Computed values

compound  symmetry  method  remark  energy of mixing from Ga7N3As4 and Ga7N3Sb4 in the R3 structure [meV/atom]
Ga7N3Sb3As  P1  DFT-LDA  doubtful: it includes the strain energy of another functional's geometry  11.81
Ga7N3SbAs3  R3  HSE06 hybrid DFT  -  15.48